Within HSE12, the HgAg$_{2}$GeS$_{2}$Te$_{2}$ (110) surface (No. 42) (12.0 Å thin film) (remark: doubtful: this k-mesh is coarse for a metal) is found to have a valence band maximum below the vacuum level of 6.06 eV. the pyrite-type SnN$_{2}$ (001) surface (10.2 Å thin film) was studied in GGA-PBEsol, where its valence band maximum below the vacuum level equals 4.08 eV. Within r2SCAN+rVV10+SOC, the MgBa$_{2}$S$_{2}$I$_{2}$ (100) surface (No. 139) (9.9 Å thin film) is found to have a valence band maximum below the vacuum level of 5.25 eV. the AuLaS$_{2}$ (010) surface (No. 12) (11.5 Å thin film) was studied in HSE03, where its valence band maximum below the vacuum level equals 5.43 eV. A two-dimensional (2D) nanosheet of ZnPS$_{3}$ was studied in HSE, where its valence band maximum below the vacuum level equals 7.16 eV. A two-dimensional (2D) nanosheet of arsenic(III) selenide (As$_{2}$Se$_{3}$) was studied in r²SCAN, where its valence band maximum below the vacuum level equals 5.23 eV. The (110) surface plane of francium astatide (FrAt) (No. 221) (13.2 Å thin film) was studied in r²SCAN, where its valence band maximum below the vacuum level equals 4.93 eV. The (100) surface of CsTlCu2Cl4 (I222) (18.4 Å film) was studied in GGA-PBEsol, where its valence band maximum below the vacuum level equals 5.40 eV. Within HSE03, a (100)-oriented AsBa₄Br₅ surface (Immm, #71) (4.9 Å film) is found to have a valence band maximum below the vacuum level of 3.98 eV. Within r²SCAN, the AlInTe$_{3}$ (001) surface (No. 14) (11.1 Å thin film) is found to have a valence band maximum below the vacuum level of 5.45 eV. Within GGA-PBEsol, the ZnMgO$_{2}$ (100) surface (No. 115) (4.9 Å thin film) is found to have a valence band maximum below the vacuum level of 5.55 eV. Within r2SCAN+D3(BJ), the IrFr$_{3}$F$_{6}$ (110) surface (No. 225) (13.6 Å thin film) (remark: doubtful: the cells may differ in a second way, such as a distortion that only some of them made, so their differences needn't come from the stated change) is found to have a valence band maximum below the vacuum level of 3.58 eV.